First-principles data

wurtzite AlN, (Si_Al + V_Al) complex, charge -2, C1 symmetry, local vibrational mode: the only one, mainly a stretch of N-Si by r2SCAN → isotope shift of the harmonic wavenumber (³⁰Si in place of ²⁸Si at the defect's Si) -6.9 cm-1, isotope shift of the harmonic wavenumber (¹⁵N in place of ¹⁴N at an N 1.68 Å from the defect's Si) -22.2 cm-1
the gas-phase dissociative electron attachment e⁻ + HfH(NMe2)2 → Hf(NMe2)2⁻ + H by CCSD(T)//ωB97X-D3(BJ) (remark: not checked against measurements) → thermochemical threshold energy at 0 K 2.88 eV
reaction SiH2I2* → SiHI2* + H* on Si-terminated tetragonal MoSi2(112) precovered with 1.8 C6H6 per nm², lateral cell area: 1.65 nm² by harmonic transition-state theory on rev-vdW-DF2 (remark: this method missed its lab check on clean surfaces' barriers; an adsorbed state may be short-lived) → log10 of the backward rate constant in s⁻¹ (300 °C, per site at unit coverages) 2.2
a-InGaZnO4 obtained at a quenching rate of 270 K ps⁻¹, hydroxyl's O at interstitial H (charge -1; with two electrons trapped on metals) by r2SCAN (remark: such values missed their lab check; a learned potential made the glass; some sites may ionize in a larger cell; some sites aren't minima in HSE06; most sites include a lasting rearrangement of the glass; most sites are probably less stable than at charge +1) → size of the quadrupole coupling C_Q of ¹⁷O (mean over the 6 sites where it's bonded to 2 In and 1 Zn) 4.78 MHz, size of the quadrupole coupling C_Q of ¹⁷O (mean over the 5 sites where it's bonded to 1 In and 2 Zn) 5.62 MHz